According to TASK, Pt2Ni3B2 in C2/m has a density of states within about 0.2 eV of the Fermi energy of 0.418 states/eV per atom. According to DFT-HSE06, MnScSb2 in P-3m1 has a density of states within about 0.2 eV of the Fermi energy of 0.347 states/eV per atom, a DOS spin polarization near EF of 78.14 %, a Voigt–Reuss–Hill shear modulus of 27.85 GPa, a Young's modulus (Voigt–Reuss–Hill average) of 72.62 GPa, a C11 of 84.24 GPa and a C12 of 45.84 GPa. At the DFT-r2SCAN level, TaAg2Al5 in I4/mmm shows a density of states within about 0.2 eV of the Fermi energy of 0.301 states/eV per atom, a Voigt–Reuss–Hill shear modulus of 58.14 GPa, a Young's modulus (Voigt–Reuss–Hill average) of 146.9 GPa, a C11 of 189.4 GPa, a C12 of 99.01 GPa and a C13 of 67.67 GPa. At the DFT (LDA) level, Sr2Mo2NO5 in P4/mmm shows a density of states within about 0.2 eV of the Fermi energy of 0.242 states/eV per atom.